First-principles data

| crystal | case | theory | remark | result |
|---|---|---|---|---|
| single NO molecule on free-standing monolayer hexagonal BN with a ten-atom hole made of two fused rings, each of the 8 atoms at its rim capped by one H | relaxed defect has inequivalent sides, one taken as the top | RPBE-D3(0) on r2SCAN+rVV10 geometries | r2SCAN+rVV10 missed its lab check on the few such cases measured; partly strain, at r2SCAN+rVV10's lattice constant; only a gas that has settled in a well meets a barrier | energy relative to the free gas (at the transition state for passing through) -0.077 eV |
| single neon atom on a suspended single-layer 1H-MoSe2 membrane with one selenium atom missing from its upper side | - | RPBE-D3(0) on r2SCAN+rVV10 geometries | r2SCAN+rVV10 missed its lab check on the few such cases measured; new bonds form within the sheet | energy relative to the free gas (in its well within the opening) 2.56 eV |